Simulation summary

crystal; space group; case; functional; defect formation enthalpy ΔHf [eV]
orthorhombic Dy₂InSe; No. 63; V_In (q = 0) defect, In-rich; r2SCAN; 2.1
Y2MnFeO6; P21/c; neutral Mn vacancy, Mn-rich; r²SCAN+U; 4.3
hexagonal antiperovskite Ba₃SbN; -; V_N (q = 0) defect, N-rich; r2SCAN; 2.8
trigonal Ca₂Bi₂Te₅; No. 164; V_Te (q = 0) defect, Te-rich; r²SCAN+rVV10; 2.2
orthorhombic Sc₂GaTe; No. 63; V_Ga (q = 0) defect, Ga-rich; r²SCAN+rVV10; 2.8
tetragonal PdInSb; No. 131; V_Sb (q = 0) defect, Sb-rich; r2SCAN; 0.8
monoclinic Cs₂TaNiSe₄; No. 15; V_Ta (q = 0) defect, Ta-rich; r²SCAN+rVV10; 4.4
rhombohedral ScZr₂NbC₄; No. 166; V_C (q = 0) defect, C-rich; r2SCAN; 0.3